Compound & Symmetry & Functional & N(E$_F$) [per eV per atom] \\
\hline
La2Ni4Al3 & Cmce & r²SCAN & 0.73 \\